Calculated properties

Q: What does DFT-r2SCAN give for an O atom (bonded to 3 In and 1 Zn; 3.39 Å from the defect) at interstitial H (charge -1; as a hydroxyl; nearest metals Ga at 2.5 Å, Zn at 2.6 Å, Zn at 2.7 Å, In at 2.7 Å and Zn at 2.8 Å) in amorphous InGaZnO4 (cooled at 270 K/ps) (remark: such values missed their lab check; a learned potential made the glass; it may ionize in a larger cell; metals trap two of the electrons, and in HSE06 such forms are almost never as stable as charge +1; includes a lasting rearrangement of the glass)?
A: The nuclear quadrupole coupling constant C_Q of ¹⁷O is 2.74 MHz and the asymmetry parameter of the nuclear quadrupole interaction is 0.38.